WC predicts that P_{Se} in a sheet of NbSe2 (12.5% P-doped, at an in-plane biaxial strain of +0.5%) has a DOS near E_F (about ±0.4 eV) of 0.485 states/eV per atom.
r2SCAN predicts that YHf2Zr [Pmm2] has a DOS near E_F (about ±0.4 eV) of 0.883 states/eV per atom.
PBE gives YAgAu3In [R3m] a DOS near E_F (about ±0.4 eV) of 0.197 states/eV per atom.
PBEsol predicts that HfVO4 [Cmmm] (remark: doubtful) has a DOS near E_F (about ±0.4 eV) of 0.443 states/eV per atom and a spin polarization near E_F of 98.01 %.
PBEsol predicts that HfZr3CN3 [P3m1] has a DOS near E_F (about ±0.4 eV) of 0.258 states/eV per atom.
PBEsol gives V substituting for Zr (site 5 of 6) in Zr6Co4GeSi5 [Cm] (8.33% V) a DOS near E_F (about ±0.4 eV) of 0.745 states/eV per atom.
PBEsol gives a neutral Si vacancy (site 2 of 2) in CoAuSi2 [Pmn21] (32-atom cell) a DOS near E_F (about ±0.4 eV) of 0.354 states/eV per atom.
PBE predicts that C_{i}^0 in ordered Hf0.75Ti0.25N [I4/mmm] (32-site supercell) has a DOS near E_F (about ±0.4 eV) of 0.328 states/eV per atom.